At the HSE06+D3(BJ) level, Bi substituting for Te (site 3 of 3) in In2Sb2Se3Te3 (space group P1) (1 in 9) shows a density of states within about 0.4 eV of the Fermi level of 0.219 states/eV per atom.
According to r²SCAN, N-site C (site 1 of 7) in rhombohedral Ga2Al5N7 (space group R3m, No. 160) (4.76% C doping) has a lattice constant a of 3.121 Å, a lattice constant c of 53.70 Å, a mean distance from the doped site to its 4 nearest neighbours of 1.959 Å and a change in volume per atom of 0.802 %.
According to r²SCAN+SOC, a neutral Nb-on-Zr antisite defect in trigonal HfZrNb2N4 (space group P3m1, No. 156) (32 atoms per supercell) has a density of states within about 0.4 eV of the Fermi level of 0.262 states/eV per atom.
At the r²SCAN level, a neutral Cu-on-Ge antisite defect in monoclinic Au8CuGe2 (space group C2/m, No. 12) (33 atoms per supercell) shows a mean outward shift of the defect site's first shell of neighbours of -0.060 Å and a largest shift of a host atom of 0.177 Å.
According to HISS, the tetragonal In4AlPAs4(100) surface (space group I-4m2, No. 119) (film thickness 6.3 Å) has an ionization energy of 5.64 eV.
At the HSE level, the cubic Sr2NF(001) surface (space group Fd-3m, No. 227) (film thickness 7.9 Å) shows a surface energy of 0.49 J/m2.
According to HSE, trigonal HfZrTi4N6 (space group P3m1, No. 156) has a density of states within about 0.4 eV of the Fermi level of 0.314 states/eV per atom.
At the GGA-PBEsol level, the orthorhombic Nb3Pd(010) surface (space group Cmmm, No. 65) (film thickness 8.7 Å) shows a density of states within about 0.2 eV of the Fermi level of 1.028 states/eV per atom.
At the HSE level, the neutral O vacancy (site 2 of 4) in monoclinic SiP2O7 (space group P21/c, No. 14) (40-atom host supercell, chemical potentials taken from the elemental phases) shows a defect formation energy of 4.61 eV.
At the r²SCAN+rVV10 level, a free-standing 2D crystal of trigonal PtSnMoS6 (space group P312, No. 149) (thickness of 3 layers) shows a cleavage energy of 0.27 J/m2.
At the r²SCAN level, the monoclinic Ag4ZnIn2(001) surface (space group C2/m, No. 12) (film thickness 14.6 Å) (remark: doubtful) shows a density of states within about 0.2 eV of the Fermi level of 0.323 states/eV per atom.
At the SCAN+rVV10 level, the orthorhombic ZrAg4(001) surface (space group Immm, No. 71) (film thickness 7.3 Å) shows a work function of 3.51 eV.
According to GGA-PBEsol, monoclinic Mn2CoNi12 (space group C2/m, No. 12) has an energy of formation of 0.02 eV/atom.
According to HSE, the tetragonal Nb7Mo(100) surface (space group I4/mmm, No. 139) (film thickness 11.5 Å) has a work function of 4.65 eV.
At the GGA-PBEsol level, the tetragonal PrMnSi(100) surface (space group P4/nmm, No. 129) (film thickness 3.9 Å) shows a net moment of 1.72 μB/atom.
At the HSE level, Ag5RhCo6Al4 (space group Fmm2) shows a net moment of 0.63 μB/atom.